Ag1 Au5 Pt2 (I4/mmm) by GGA-PBEsol → bulk modulus B0 191 GPa
LaY2NC2 (P-3m1), -1% biaxial strain in the (0001) plane by HSE (remark: without LO-TO splitting) → highest-frequency Γ mode without LO–TO splitting 485 cm⁻¹
Cd1 K2 Si1 Te4 (I-42m) by PET-MAD-S 1.6 (machine-learned potential) (remark: without LO-TO splitting) → highest-frequency Γ mode without LO–TO splitting 335 cm⁻¹
Al3 Cu1 Ni2 (Cmmm), at 10 GPa by EAM (force field) → lowest zone-center optical phonon frequency (negative if imaginary) 55.99 cm⁻¹
In1 Ni3 (Pm-3m), +2.4% uniaxial strain along [001] by AM05 → magnetization M 0.18 μB per atom
Zr2Ag3 (I4/mmm) by GAM → density of states within about 0.2 eV of the Fermi energy 1.165 states/eV per atom, single-crystal elastic constant C11 96.75 GPa, single-crystal elastic constant C12 99.82 GPa, single-crystal elastic constant C13 84.59 GPa, single-crystal elastic constant C33 110.3 GPa, single-crystal elastic constant C44 62.84 GPa
Ag1 Cs3 K2 Sb2 (R-3m) by GGA-PBEsol → static dielectric constant ε0 14.1
Be1 Cd2 S1 Se2 (P3m1) by LDA → atomic volume 18.4 Å3/atom
ScInS3 (P21/m), -0.75% uniaxial strain along [010] by HSE06+D3 → largest In–ligand distance in the first coordination shell 2.573 Å, mean lateral strain ε_lat 0.161 %
In1 S1 Te1 Y1 (R3m) by GGA-PBEsol → atomic volume 28.6 Å3/atom
In6PAs5 (C222) by GFN1-xTB (tight binding) (remark: without LO-TO splitting) → highest-frequency Γ mode without LO–TO splitting 326 cm⁻¹
AuGeSiP3 (Cm) by r²SCAN → Au-site bond length averaged over the 4 nearest neighbours 2.415 Å
Li1 Na1 O2 (P63/mmc) by r²SCAN → atomic volume 10.0 Å3/atom
Al1 Pt6 Sc1 (P4/mmm) by HSE → calculated energy band gap 0.00 eV
Cd3 Mg1 S1 Se3 (R3m) by r²SCAN → atomic volume 27.3 Å3/atom
Au2 Rb2 Se4 Th1 (C2/m) by GGA-PBEsol → atomic volume 27.7 Å3/atom